{"compound": "SrAu2Al2 (112)", "space_group": "P4/nmm", "system": "AuAl termination above Sr2Au2Al2", "method": "r2SCAN", "WF [eV]": 3.60}
{"compound": "C15 ScAl2", "space_group": "Fd-3m", "system": "(100) surface, ending in 2 Al over Sc", "method": "r2SCAN", "WF [eV]": 4.32}
{"compound": "Fe2MnGa", "space_group": "I4/mmm", "system": "(001) surface, ending in 2 Fe over MnGa", "method": "r2SCAN", "WF [eV]": 4.69}
{"compound": "CaLa2C (10-11)", "space_group": "P-3m1", "system": "a half-occupied layer of Ca termination above La", "method": "r2SCAN", "WF [eV]": 2.52}
{"compound": "pentlandite-type Co9Se8 (111)", "system": "Co termination above 4 Se", "method": "r2SCAN", "WF [eV]": 4.69}
{"compound": "Cu2HgGeSe2S2 (001)", "space_group": "C2", "system": "Hg termination above Se", "method": "r2SCAN", "WF [eV]": 5.25}
{"compound": "Rh6GaAl5 (010)", "space_group": "Cmmm", "system": "Rh2Al2 termination above Rh2Al2", "method": "r2SCAN", "WF [eV]": 4.93}
{"compound": "Eu3Pd4As4 (001)", "space_group": "Pmmm", "system": "Pd termination above As", "method": "r2SCAN", "WF [eV]": 4.28}
{"compound": "La2MnPt3Si4", "space_group": "P-4m2", "system": "(100) surface, ending in LaMnPtSi2 over LaPt2Si2", "method": "r2SCAN", "WF [eV]": 3.99}
{"compound": "MgTiCo4 (100)", "space_group": "F-43m", "system": "a half-occupied layer of Mg termination above 2 Co", "method": "r2SCAN", "WF [eV]": 3.91}
{"compound": "Y5Fe2Te2 (021)", "space_group": "Cmcm", "system": "Y termination above Y and YTe", "method": "r2SCAN+rVV10", "WF [eV]": 2.87}
{"compound": "MoMnAs2 (001)", "space_group": "Pmn21", "system": "As termination above Mo", "method": "r2SCAN", "WF [eV]": 4.79}